Computed values

DFT-r2SCAN gives FrLi2H3 [Cmcm] a mean Bader basin volume (Fr) of 47.7 Å³, a mean Bader basin volume (Li) of 3.8 Å³ and a mean Bader basin volume (H) of 19.6 Å³.
DFT-r2SCAN gives NaLiBaGeS4 [I-4] a mean Bader basin volume (Na) of 10.2 Å³, a mean Bader basin volume (Li) of 3.8 Å³, a mean Bader basin volume (Ba) of 27.3 Å³, a mean Bader basin volume (Ge) of 12.5 Å³ and a mean Bader basin volume (S) of 33.9 Å³.
DFT-r2SCAN predicts that SrGd2PdO5 [P4/mbm] has a mean Bader basin volume (Sr) of 17.3 Å³, a mean Bader basin volume (Gd) of 13.6 Å³, a mean Bader basin volume (Pd) of 16.4 Å³ and a mean Bader basin volume (O) of 12.7 Å³.
DFT-r2SCAN gives La5As2O10Br [C2/m] a mean Bader basin volume (La) of 19.1 Å³, a mean Bader basin volume (As) of 15.4 Å³, a mean Bader basin volume (O) of 14.7 Å³ and a mean Bader basin volume (Br) of 33.2 Å³.
r2SCAN+rVV10 gives C16H12F4N2 [P21/c] a mean Bader basin volume (C) of 9.4 Å³, a mean Bader basin volume (H) of 6.5 Å³, a mean Bader basin volume (N) of 15.1 Å³ and a mean Bader basin volume (F) of 15.6 Å³.
DFT-r2SCAN predicts that PdSbO4 [Cmmm] has a mean Bader basin volume (Pd) of 11.9 Å³, a mean Bader basin volume (Sb) of 9.7 Å³ and a mean Bader basin volume (O) of 12.0 Å³.
DFT-r2SCAN gives Ta2RhAu [I4/mmm] a mean Bader basin volume (Ta) of 14.2 Å³, a mean Bader basin volume (Rh) of 17.2 Å³ and a mean Bader basin volume (Au) of 19.4 Å³.
DFT-r2SCAN gives BiZnO2F [P4mm] a mean Bader basin volume (Bi) of 21.1 Å³, a mean Bader basin volume (Zn) of 10.0 Å³, a mean Bader basin volume (O) of 13.2 Å³ and a mean Bader basin volume (F) of 14.9 Å³.